DFT results

MnIn₂SbSe₆ in C2/c, monoclinic / DFT-HSE06 / theoretical energy band gap 0.00 eV